DFT results

elementary step Ir(cyclo[CCH2CH2CHCHCH2CH2CH])(EtCp)(ads) → Ir(EtCp)(ads) + cyclo[CCH2CH2CHCHCH2CH2CH](ads) on Ir(100) by rev-vdW-DF2 (remark: the saddle has no imaginary mode on a rigid slab; the barrier may be too low, as DFT didn't follow the whole path) → stretched Ir-C bond length in the TS geometry (bond breaking) 3.10 Å, q_ads(TS), net Bader charge -0.46 e, ΔZPE‡ (forward) -0.04 eV